Calculated properties

Q: What does HSE06 give for a Si atom (bonded to 4 Si at 2.36 to 2.43 Å; 2.6 Å from the defect's centre; 1.5 Å into the Si from the interface) at interstitial H (charge -1; 0.5 Å into the amorphous SiO2 from the interface) in a stack of SiO2 on (111) silicon (remark: one small model of the interface)?
A: The ground-state intrinsic atomic orbital (IAO) charge on the silicon atom is -0.17 e.